First-principles data

BaPd2Cd3 (P6/mmm) (no spin) was studied in r²SCAN, where its energy of formation equals -0.47 eV/atom.

Within r²SCAN, C2CaN2S2 (C2/m) is found to have an energy of formation of -0.47 eV/atom.